Computed values

Nb3TiC2Ge2 (P3m1, #156), Zr_Ti, 1 in 4; r2SCAN+SOC (remark: doubtful: it includes the strain energy of another functional's geometry); energy of substitution 0.0 eV
1T-titanium disulphide (P-3m1, #164), Br_S, 1 in 18; DFT-LDA; energy of substitution -0.4 eV
GeSiC3 (R-3m, #166), P_Si, 1 in 8; hybrid DFT (HSE06) (remark: doubtful: it includes the strain energy of another functional's geometry); energy of substitution 1.6 eV
Cd2Zn3S2Se3 (Imm2, #44), Sb_Zn (next to 2 S and 2 Se), 1 in 9; PET-OMat-S (machine-learned potential); energy of substitution 2.5 eV